Simulation summary

[HSE06+SOC] Th2B2C3 (#58): number density of carriers of each sign without doping at 300 K = 1.5e+21 cm^-3, number density of carriers of each sign without doping at 600 K = 1.5e+21 cm^-3, number density of carriers of each sign without doping at 900 K = 1.6e+21 cm^-3
[HSE06+SOC] BaPbSi2O6 (#63), p-type carriers: Seebeck coefficient α for a doping density of 1e+18/cm³ at 900 K = 824 μV/K, Seebeck coefficient α for a doping density of 1e+19/cm³ at 900 K = 626 μV/K, Seebeck coefficient α for a doping density of 1e+20/cm³ at 900 K = 427 μV/K, Seebeck coefficient α for a doping density of 1e+21/cm³ at 900 K = 228 μV/K
[r2SCAN meta-GGA] La2Fe2O3S2 (#139): rms thermal displacement of S atoms parallel to c at 298 K = 0.085 Å, rms vibrational amplitude of sulfur in a direction perpendicular to c at 298 K = 0.097 Å
[r2SCAN meta-GGA] rutile-type PdF2 (P42/mnm), at 300 K: phonon thermal conductivity along the a axis = 9.1 W/(m K), lattice contribution to the b-axis thermal conductivity = 9.1 W/(m K), lattice part of the thermal conductivity along c = 14 W/(m K)
[r2SCAN meta-GGA] Nd2AlO3N (#107), temp. 300 K: cutoff frequency for 50% of the phonon heat transport in 100 nm grains = 119 cm⁻¹, cutoff frequency for 90% of the phonon heat transport in 100 nm grains = 461 cm⁻¹
[r²SCAN+rVV10 and r²SCAN] CdZn4Te4Se (#44): second-order elastic constant C11 = 88.8 GPa, second-order elastic constant C12 = 26.0 GPa, second-order elastic constant C13 = 43.1 GPa, second-order elastic constant C22 = 88.8 GPa, second-order elastic constant C23 = 43.2 GPa, second-order elastic constant C33 = 72.3 GPa
[HSE06 hybrid DFT] DyPt3B (#99), p-type carriers: Seebeck coefficient α for a doping density of 1e+18/cm³ at 900 K = 3 μV/K, Seebeck coefficient α for a doping density of 1e+19/cm³ at 900 K = 3 μV/K, Seebeck coefficient α for a doping density of 1e+20/cm³ at 900 K = 3 μV/K, Seebeck coefficient α for a doping density of 1e+21/cm³ at 900 K = 6 μV/K
[HSE06+SOC] Mg4Te3S (#25), p-type carriers: peak thermoelectric power factor per relaxation time at 300 K = 8.4 ×10¹⁰ W/(m K² s), peak thermoelectric power factor per relaxation time at 600 K = 14 ×10¹⁰ W/(m K² s), peak thermoelectric power factor per relaxation time at 900 K = 20 ×10¹⁰ W/(m K² s)
[r²SCAN+SOC] YNbO4 (P2/c), holes: maximum PF/τ at 300 K with a Seebeck coefficient of at least 100 μV/K in magnitude = 6.2 ×10¹⁰ W/(m K² s)
[r2SCAN meta-GGA] Sr2SeO5 (#107) (remark: signs depend on the cell's orientation): electronic part of the linear electro-optic coefficient r33 = 0.27 pm/V, electronic part of the linear electro-optic coefficient r51 = -0.26 pm/V, electronic part of the linear electro-optic coefficient r13 = -0.24 pm/V
[r2SCAN meta-GGA] Zn3P2S8 (#118), temp. 300 K: median phonon MFP for thermal transport = 86 nm, median vg (heat carriers) = 2.7 km s⁻¹, median lifetime of heat-carrying phonons = 26 ps
[r2SCAN meta-GGA] LaMgPdGe2 (#119): plasma frequency = 3.9 eV, rms Fermi velocity √⟨v_F²⟩ = 0.66 ×10⁶ m/s, logarithmic average phonon frequency ω_log = 14 meV, α²F(ω)/ω-weighted RMS phonon energy = 17 meV, λ⟨ω²⟩ = 76 meV², phonon energy at 50% of the integrated e-ph coupling strength λ = 14 meV